otherwise H-covered Si(001)-2×1, band of the rock of GeH3 bonded to Si (mixed with the rock of GeH3 bonded to Ge; motion of the slab's own bonds; 2 modes per cell) at the reacting site after the step Ge2H6(g) → GeH3* + GeH3* (at neighbouring atoms of two dimers in one row (bare Si and bare Ge)), 2.4 nm² cell
functional: DFT-PBEsol
remark: not checked against measurements; the product may have lower forms; rough, from few k-points
infrared band strength per cell, summed over the two in-plane axes: 3.9 km/mol

10-cation-layer free-standing (0001) slab of hexagonal wurtzite AlN (P63mc), 2×2 cell, with 1 × (N³⁻ added on the positive face and N³⁻ taken off on the negative face) per 33 Å² cell
functional: r2SCAN+rVV10
remark: not checked against measurements
⟨M–N⟩ bond length of 3-coordinated N at the negative polar (P⁻) termination: 1.79 angstrom
avg. N Bader charge (bound to 3 cations, negative polar face): -2.31 e